Calculated properties

## AuSnBi (space group No. 8), at the lattice parameters of InSnBi
DFT-PBEsol results
remark: doubtful: a control may not isolate what it is meant to, or may not be quite as described
average DOS within approximately ±0.2 eV of the Fermi level: 0.484 states/eV per atom
Fermi-surface average of vF: 8.438 10⁵ m/s